Simulation summary

Q: What does r2SCAN give for K2LiFe3Se4 (space group C2/m, #12)?
A: The density is 4.21 g/cm³, the energy above competing phases is 17 meV/atom and the cohesive energy is 3.64 eV/atom.

Q: What does BEEF-vdW give for Na5NiS4 (space group I-42m, #121)?
A: The density is 2.11 g/cm³.

Q: What does r2SCAN+rVV10 give for BeHF (space group Cmcm, #63)?
A: The density is 1.55 g/cm³, the energy above competing phases is 76 meV/atom and the cohesive energy is 4.09 eV/atom.

Q: What does r2SCAN give for Cr2OsO6 (space group P4_2/mnm, #136)?
A: The density is 7.15 g/cm³, the energy above competing phases is -34 meV/atom, the cohesive energy is 5.45 eV/atom and the states at Fermi level is 0.05 per eV per atom.

Task: estimate the r2SCAN result for LaPd2Ge2 (space group I4/mmm, #139).
Answer: density 8.42 g/cm³ and states at Fermi level 0.51 per eV per atom

Q: What does r2SCAN+rVV10 give for B2O3 (space group C2, #5)?
A: The density is 2.48 g/cm³, the energy above competing phases is 30 meV/atom and the cohesive energy is 6.78 eV/atom.
When B2O3 (amorphous) is measured, the density is 1.85 g/cm³ (glass). When B2O3 (phase not stated) is measured, the cohesive energy is 6.467 eV per atom (heats of formation).

Q: What does r2SCAN+rVV10 give for Th2O(PO4)2 (space group Cmce, #64)?
A: The density is 5.18 g/cm³, the energy above competing phases is 27 meV/atom and the cohesive energy is 6.79 eV/atom.

Task: estimate the r2SCAN result for KVF3 (space group P6_3/mmc, #194).
Answer: density 3.10 g/cm³ and cohesive energy 4.59 eV/atom